With transition-state theory on rev-vdW-DF2//r2SCAN+rVV10 (no better than guessing on published processes), we obtain for the initial uptake of MoCl5 after the inhibitor trimethoxy(phenyl)silane (100 Pa; a full layer wherever it stays) on bare Mo(110) versus amorphous SiO2 with 4.1 OH per nm² (precursor at 10 Pa) (remark: this method missed its lab check on sticking probabilities; first steps on ideal surfaces, not a film's selectivity; one patch of a glass that a learned potential made; the slab has a lower form; this approach missed its lab check on selectivity; uptake on Mo(110) may be too high; uptake on SiO2 may be too low) a log10(R_Mo(110)/R_SiO2) for uptake at 250 °C of 2.0, a log10(R_Mo(110)/R_SiO2) for uptake at 400 °C of 2.5 and a log10(R_Mo(110)/R_SiO2) for uptake at 550 °C of 2.8.